First-principles data

We ran r²SCAN+rVV10 on SiMe3(NHSiMe3) adsorbed on fluorinated wurtzite ZnO(10-10), with 11.9 F per nm² (coverage 0.50 per nm², intact) (remark: the surface is metastable, as it has a lower form; a bond of the surface opens) and found that its net Bader charge on the adsorbate is 0.23 e and its vacuum level shift on adsorption is -1.15 eV.
When CF3COOH adsorbed on Mo(110), with half a layer of O in threefold hollows (2×1) (coverage 0.89 per nm², intact) is calculated with r²SCAN+rVV10 (remark: at best metastable, as a reacted form is lower in r2SCAN+rVV10), the net Bader charge on the adsorbate is -0.05 e and the work function change on adsorption is -0.24 eV.
We ran rev-vdW-DF2 on MoCl* on Si-terminated tetragonal MoSi2(112) with O* preadsorbed at 12.1 nm⁻² (1.24 nm² cell) (remark: the surface itself rearranges; the layer rearranges into a higher form than its reference, and a lower one may exist; an adsorbed atom has sunk below the surface; the layer has a lower arrangement that the search missed; may include a further rebuilding of the surface) and found that its net Bader charge on the adsorbate is -0.20 e, its work function change on adsorption is 0.17 eV and its highest harmonic wavenumber of the adsorbate is 289 cm-1.
We ran rev-vdW-DF2 on MoF2 adsorbed on the Si-terminated Mo5Si3(110) surface and found that its net Bader charge on the adsorbate is -0.36 e, its work function change on adsorption (one adsorbate per 1.01 nm²) is 0.57 eV and its highest harmonic wavenumber of the adsorbate is 624 cm-1.